Calculated properties

Compound  System  Theory  Remark  Result
Si0.5Ge0.5(100) with Si–OH and Ge–H on every dimer, alternating between the two sides of the row  etch step (*GeH)(*Si)2Si(OH) + H2O(g) + H2O(g) → (*GeH)(*Si)Si(OH)2 + *SiH + H2O(g) (H2O breaking the Si-Si back bond, with a second H2O as the proton's relay), Si site, nearest neighbors before the step: O 1.66 Å, Si 2.35 Å, Si 2.36 Å, Ge 2.47 Å, bond broken: 2.36 Å, cell area: 1.22 nm²  transition-state theory on r2SCAN+rVV10  this method missed its lab check on barriers; one random arrangement of the alloy  log10 of the rate constant of crossing the barrier in s⁻¹ (from the adsorbed state, 25 °C) -17.3; log10 of the rate constant of crossing the barrier in s⁻¹ (from the adsorbed state, 250 °C) -5.4; log10 of the rate constant of crossing the barrier in s⁻¹ (from the adsorbed state, 600 °C) 0.9
hydroxylated β-Ga2O3(010), with 5.8 terminal OH and 5.8 bridging OH per nm²  reaction O-H* + WF6 → O-WF5* + HF (first ligand exchange), 1.37 nm² cell  transition-state theory on r2SCAN+rVV10  this method missed its lab check on barriers; a higher saddle may lie on the way; a lower path may exist; a more strongly bound state lies off this path  log10 of the rate constant of crossing the barrier in s⁻¹ (from the adsorbed state, 100 °C) 5.5; log10 of the rate constant of crossing the barrier in s⁻¹ (from the adsorbed state, 200 °C) 7.0; log10 of the rate constant of crossing the barrier in s⁻¹ (from the adsorbed state, 300 °C) 7.9; log10 of the rate constant of crossing the barrier in s⁻¹ (from the adsorbed state, 400 °C) 8.6
GaN(0001), with three Cl for every four top Ga atoms  ligand transfer Cl* + Hhfac → hfac* + HCl, which hands hfac to a top Ga atom (originally bonded to 3 N and 2 Cl), 1.05 nm² cell  transition-state theory on HSE06-D3(BJ)//r2SCAN+rVV10  r2SCAN+rVV10 missed its lab check on barriers; a higher saddle may lie on the way; a lower path may exist; the polar slab has an unscreened field  log10 of the rate constant of crossing the barrier in s⁻¹ (from the adsorbed state, 150 °C) -3.7; log10 of the rate constant of crossing the barrier in s⁻¹ (from the adsorbed state, 250 °C) -0.7; log10 of the rate constant of crossing the barrier in s⁻¹ (from the adsorbed state, 350 °C) 1.3
germanium (100)-(2×1) surface, dimer dangling bonds each saturated by one H  reaction Ge-H* + TiCl4 → Ge-Cl* + TiHCl3 (ligand's swap with surface hydrogen), 1.28 nm² slab cell  transition-state theory on HSE06-D3(BJ)//r2SCAN+rVV10 with a ωB97M-V cluster correction  not checked against measurements; the products lie above the transition state  log10 of the rate constant of crossing the barrier in s⁻¹ (from the adsorbed state, 300 °C) 2.2; log10 of the rate constant of crossing the barrier in s⁻¹ (from the adsorbed state, 400 °C) 3.7
hydroxylated monoclinic ZrO2(001), with 7.5 bridging OH per nm²  reaction O-AlMeCl* + H2O → O-AlCl(OH)* + CH4 (co-reactant's ligand exchange; following O-H* + AlMe2Cl → O-AlMeCl* + CH4; the grafted Al is bonded to two O and one OH of the surface), 1.07 nm² cell  transition-state theory on RPBE//r2SCAN+rVV10  r2SCAN+rVV10 missed its lab check on barriers; a higher saddle may lie on the way; the barrier may be largely the molecule's release from another site  log10 of the rate constant of crossing the barrier in s⁻¹ (from the adsorbed state, 400 °C) 7.2
Al(111) surface, no adsorbates or surface termination groups  reaction W(CO)6 → W(CO)5* + CO* (dissociative adsorption), 1.10 nm² slab cell  transition-state theory on rev-vdW-DF2//r2SCAN+rVV10  r2SCAN+rVV10 missed its lab check on barriers  log10 of the rate constant of crossing the barrier in s⁻¹ (from the adsorbed state, 300 °C) 9.2; log10 of the rate constant of crossing the barrier in s⁻¹ (from the adsorbed state, 400 °C) 9.4
(0001) surface of β-Si3N4 with 6.0 NH2 nm⁻² and 6.0 NH nm⁻²  etch step (*N)2(*NH)SiF + HF(g) + NH3(g) → (*N)2SiF2···*NH2 + NH3(g) (HF adding across the Si-N back bond (to *NH), with NH3 as the proton's relay), lateral cell area of 1.50 nm²  transition-state theory on ωB97M-V//r2SCAN+rVV10  r2SCAN+rVV10 missed its lab check on barriers  log10 of the rate constant of crossing the barrier in s⁻¹ (from the adsorbed state, 25 °C) -17.6; log10 of the rate constant of crossing the barrier in s⁻¹ (from the adsorbed state, 250 °C) -5.0; log10 of the rate constant of crossing the barrier in s⁻¹ (from the adsorbed state, 600 °C) 1.6
Nb(110) surface, no adsorbates or surface termination groups  reaction N2H4 → NH2* + NH2* (dissociative adsorption), 1.23 nm² slab cell  transition-state theory on RPBE//r2SCAN+rVV10  r2SCAN+rVV10 missed its lab check on barriers  log10 of the rate constant of crossing the barrier in s⁻¹ (from the adsorbed state, 100 °C) 7.8; log10 of the rate constant of crossing the barrier in s⁻¹ (from the adsorbed state, 200 °C) 8.9; log10 of the rate constant of crossing the barrier in s⁻¹ (from the adsorbed state, 300 °C) 9.6; log10 of the rate constant of crossing the barrier in s⁻¹ (from the adsorbed state, 400 °C) 10.1
α-cristobalite SiO2(101) terminated by 4.9 non-geminal single silanol groups per nm²  reaction O-WCl4* + NH3 → O-WCl3(NH2)* + HCl (co-reactant's ligand exchange; following O-H* + WCl5 → O-WCl4* + HCl; the grafted W is bonded to one O and one OH of the surface), 1.63 nm² slab cell  transition-state theory on HSE06-D3(BJ)//r2SCAN+rVV10  r2SCAN+rVV10 missed its lab check on barriers; a lower path may exist; the products lie above the transition state; the saddle may be that of another motion  log10 of the rate constant of crossing the barrier in s⁻¹ (from the adsorbed state, 100 °C) -4.7; log10 of the rate constant of crossing the barrier in s⁻¹ (from the adsorbed state, 200 °C) -0.6; log10 of the rate constant of crossing the barrier in s⁻¹ (from the adsorbed state, 300 °C) 2.0; log10 of the rate constant of crossing the barrier in s⁻¹ (from the adsorbed state, 400 °C) 3.9
Si(100)-(2×1), with one H on each dimer atom  reaction Si-H* + BMe3 → Si-BMe2* + CH4 (ligand exchange on a hydrogen-ended surface), 1.18 nm² cell  transition-state theory on r2SCAN+rVV10  not checked against measurements  log10 of the rate constant of crossing the barrier in s⁻¹ (from the adsorbed state, 300 °C) 1.5; log10 of the rate constant of crossing the barrier in s⁻¹ (from the adsorbed state, 400 °C) 2.9
clean InAs(110)  reaction Bi (adatom) + As (top layer) → Bi (top layer) + As (adatom) (an adatom's exchange into the top layer), 1.57 nm² cell  transition-state theory on r2SCAN+rVV10  not checked against measurements  log10 of the rate constant of crossing the barrier in s⁻¹ (400 °C) 6.1; log10 of the rate constant of crossing the barrier in s⁻¹ (550 °C) 7.3; log10 of the rate constant of crossing the barrier in s⁻¹ (700 °C) 8.1
otherwise uncovered (110) surface of GaAs  reaction AsH2C(CH3)3(g) + CH3* → AsHC(CH3)3* + CH4(g) (exchange with a surface group; the molecule's H atom bonds to the surface group's C atom, and the rest of the molecule stays on the surface) at a surface Ga atom, As-H at a neighbouring site, 1.35 nm² periodic surface cell  transition-state theory on r2SCAN+rVV10  not checked against measurements  log10 of the rate constant of crossing the barrier in s⁻¹ (from the adsorbed state, 400 °C) 3.8; log10 of the rate constant of crossing the barrier in s⁻¹ (from the adsorbed state, 550 °C) 5.3; log10 of the rate constant of crossing the barrier in s⁻¹ (from the adsorbed state, 700 °C) 6.4